Simulation summary

We ran GGA-PBEsol on BaSrZnAg in F-43m and found that its elastic Debye temperature is 179.4 K.
When CaNa2S2 in P-3m1 is calculated with rev-vdW-DF2, the elastic Debye temperature is 385.6 K.
We ran HSE06 hybrid DFT on Ta4CuPtAl4 in Amm2 and found that its elastic Debye temperature is 337.8 K.
When Sr2TaNbF14 in Pm is calculated with SevenNet-0+D3(BJ) (machine-learned potential), the elastic Debye temperature is 327.1 K.
We ran HISS on BiSbNb2O8 in Cm and found that its elastic Debye temperature is 328.1 K.
We ran GGA-PBEsol on Sr3Li2Mg2P4 in P-3m1 and found that its elastic Debye temperature is 426.7 K.
When MgLiAgTiSe4 in I-4 is calculated with PET-MAD-S 1.6 (machine-learned potential), the elastic Debye temperature is 183.5 K.
We ran GGA-PBEsol on Zn4SeTe3 in R3m and found that its elastic Debye temperature is 233.6 K.
When Hf2ZrTiO8 in Cmmm is calculated with GGA-PBEsol, the elastic Debye temperature is 553.1 K.
When Na2AcYTe2S2 in P2/m is calculated with PET-OMat-S (machine-learned potential), the elastic Debye temperature is 215.2 K.
We ran PBE0-1/3 on Al4TiSnO10 in Amm2 and found that its elastic Debye temperature is 724.6 K.
When Pt2B in Pnnm is calculated with r2SCAN meta-GGA, the elastic Debye temperature is 273.8 K.
When In5P2As3 in Cm is calculated with PET-OMAD-S (machine-learned potential), the elastic Debye temperature is 253.1 K.
We ran HISS on CsYIn2Br6 in R3 and found that its elastic Debye temperature is 69.25 K.
We ran MACE-MPA-0+D3(BJ) (machine-learned potential) on Zn2Ge2PAs3 in C2 and found that its elastic Debye temperature is 289.7 K.
We ran GGA-PBEsol on Au2AlAsS4 in P1 and found that its elastic Debye temperature is 150.7 K.
When Na2CuAg3Cl6 in C2 is calculated with PET-OMat-S (machine-learned potential), the elastic Debye temperature is 122.8 K.
We ran GGA-PBEsol on BeCd5Te6 in R3 and found that its elastic Debye temperature is 175.2 K.
We ran GGA-PBEsol on GaAlAsSb in Pmm2 and found that its elastic Debye temperature is 301.4 K.
When CaMgSe2 in R-3m is calculated with r2SCAN meta-GGA, the elastic Debye temperature is 354.8 K.
We ran GGA-PBEsol on NaGaS2 in P-3m1 and found that its elastic Debye temperature is 382.7 K.
When ScTlSSe in P-6m2 is calculated with GGA-PBEsol, the elastic Debye temperature is 250.5 K.
We ran PET-MAD-S 1.6 (machine-learned potential) on GaIn3Sb3As in Pmm2 and found that its elastic Debye temperature is 215.3 K.
We ran GGA-PBEsol on Sc3Se2Te2 in C2/m and found that its elastic Debye temperature is 286.2 K.